compound, symmetry, system, measured, method, remark, result
NaCl-type InAs, -, -2% isotropic strain within the (001) plane, -, AM05, -, density of states within about 0.2 eV of the Fermi level 0.553 states/eV per atom; mean Fermi velocity 8.381 10⁵ m/s
CaIr2C2, Fddd, -, -, MACE-MPA-0 (machine-learned potential), -, formation energy -0.01 eV per atom
SiSe2, I-42d, -, -, DFT-PBEsol, -, lowest optical phonon at the zone centre (negative if imaginary) 64.77 cm⁻¹; mean lattice thermal conductivity at 300 K 4.536 W/(m K); lattice thermal conductivity across the c axis at 300 K 4.178 W/(m K); lattice thermal conductivity along the c axis at 300 K 5.250 W/(m K); mean lattice thermal conductivity at 300 K with a single isotope of each element 4.710 W/(m K)
ScCaSe2, R-3m, -, -, rVV10, -, volume 23.4 Å³ per atom
L21 Fe2MnGa, Fm-3m, -, -, r2SCAN+rVV10, not the ground state, density of states within about 0.2 eV of the Fermi level 0.854 states/eV per atom; mean Fermi velocity 2.825 10⁵ m/s; spin polarisation near the Fermi level -43.82 %; largest spin moment on one atom 2.754 μB
OsTaLiSi, F-43m, -, -, DFT (LDA), -, formation energy -0.50 eV per atom
AlCuRu2, P4mm, cell parameters taken from Ag2CuAl, -, MS-B86bl, -, density of states within about 0.2 eV of the Fermi level 0.437 states/eV per atom; mean Fermi velocity 2.157 10⁵ m/s
InAgSe2, C2/m, -, -, DFT-r2SCAN, -, density of states within about 0.4 eV of the Fermi level 0.274 states/eV per atom
SnBa2GeO6, P2_1, -, -, MACE-MPA-0 (machine-learned potential), -, formation energy -2.32 eV per atom
Ga2Al3P5, Imm2, -, -, DD-r2SCANH, -, calculated band gap 2.41 eV
wurtz-stannite ZnAg2SiS4, -, "+2% (001) biaxial strain, out-of-plane dimension fixed", "unstrained ZnAg2SiS4 (monoclinic, Pc): band gap = 3.28 eV (direct)", B1WC, -, calculated smallest direct gap 2.341 eV
Cl, P2_1/c, -, -, HSE12s, -, calculated band gap 3.93 eV
chalcopyrite CdSiAs2, I-42d, -, -, DFT-r2SCAN, -, lowest optical phonon at the zone centre (negative if imaginary) 51.04 cm⁻¹; mean lattice thermal conductivity at 300 K 7.973 W/(m K); lattice thermal conductivity across the c axis at 300 K 8.238 W/(m K); lattice thermal conductivity along the c axis at 300 K 7.443 W/(m K); mean lattice thermal conductivity at 300 K with a single isotope of each element 8.105 W/(m K)
CaMgPO4F, C2/c, -, -, DFT-r2SCAN, -, static dielectric constant 13.3
Bi3YSe4F4, P3m1, -, -, r2SCAN+D3(BJ), -, hole mass (harmonic mean over directions) 1.244 m_e; highest zone-centre vibration of the computed cell 385.4 cm⁻¹; energy of mixing from BiSeF and YSeF in the P3m1 structure -16.85 meV/atom
Al2InNP2, I-4m2, -1.5% strain applied along the [001] axis, -, TPSSh, -, calculated smallest direct gap 1.051 eV